Computed values

When the Frank partial of interstitial type in GaP (F-43m) (Burgers vector 1/3⟨111⟩, line along ⟨110⟩, fault plane (111), lowest core structure found, dipole array with cores 19 Å apart) is calculated with DFT (r2SCAN) (remark: not checked against measurements), the prelogarithmic elastic factor is 0.384 eV/Å and the excess volume per unit length (mean of the Ga and P cores) is 1.7 Å³/Å.
When the pure-edge Lomer dislocation with b = a/2⟨110⟩ in Ge (Fd-3m) (Burgers vector 1/2⟨110⟩, line along ⟨110⟩, glide plane (001), core structure: 5/7 ring, dipole array with cores 20 Å apart) is calculated with DFT (r2SCAN) (remark: not checked against measurements; the crystal between the cell's cores is strongly sheared), the prelogarithmic elastic factor is 0.581 eV/Å and the excess volume per unit length is 4.1 Å³/Å.
We ran DFT (r2SCAN) on 90° Shockley partials in BP (F-43m) (Burgers vector 1/6⟨112⟩, line along ⟨110⟩, glide plane (111), core structure: glide set, with the single-period reconstruction, dipole array with cores 16 Å apart) (remark: not checked against measurements) and found that its prelogarithmic elastic factor is 0.336 eV/Å and its excess volume per unit length (mean of the B and P cores) is 0.7 Å³/Å.
When the perfect dislocation of pure screw character in InAs (F-43m) (Burgers vector 1/2⟨110⟩, line along ⟨110⟩, lowest core structure found, dipole array with cores 21 Å apart) is calculated with DFT (r2SCAN) (remark: not checked against measurements), the prelogarithmic elastic factor is 0.249 eV/Å and the excess volume per unit length is 2.8 Å³/Å.